crystal  case  functional  remark  core-level In 3d binding-energy shift (relative to its element's mean in the defect-free film) [eV]
glassy InGaZnO₄  In atom (neighbours O at 2.05, 2.07, 2.21 and 2.25 Å; H at 1.84 Å; nearest metal In at 3.08 Å; 1.84 Å from the defect) at an O vacancy holding one H (charge +1; as H on metal; the missing O was bonded to 2 In and 1 Zn; nearest metals In at 2.0 Å, In at 2.2 Å, Zn at 2.6 Å, Ga at 3.4 Å and Ga at 3.6 Å)  HSE06 ΔSCF on r2SCAN geometries  not checked against measurements; a learned potential made the glass; includes a lasting rearrangement of the glass; without the cell's charged background, about 0.2 eV higher per unit of positive charge  0.53